Q: What does HSE06 give for an interstitial H defect in the near-interface region of a SiO<sub>2</sub>/4H-SiC(1-100) stack (0.1 Å into the 4H-SiC from interface 1, bonded to 1 O at charge +1, bonded to 1 O at charge -1) (remark: one site in one model; shallow levels aren't counted; the H stays a proton, with its electrons on the stack's own atoms; its depth differs with its charge)?
A: The favored charge state with the Fermi energy at the 4H-SiC VBM is 1 e and the stable defect charge in the n-type limit (E<sub>F</sub> = E<sub>CBM</sub>) of 4H-SiC is -1 e.